A 2D slab of ZrSe2 was studied in GGA-PBEsol, where its electron band mass equals 0.33 m_0. Within r²SCAN+D3(BJ), rhombohedral InAl3O6 in R-3 is found to have an electron band mass of 0.39 m_0. Within GGA-PBE, tetragonal SnSi4Ge5 in I-4m2 (remark: doubtful: the gap is so narrow that the bands may be inverted) is found to have an electron band mass of 0.23 m_0. rhombohedral ScInN2 in R-3m was studied in GGA-PBEsol, where its electron band mass equals 0.69 m_0.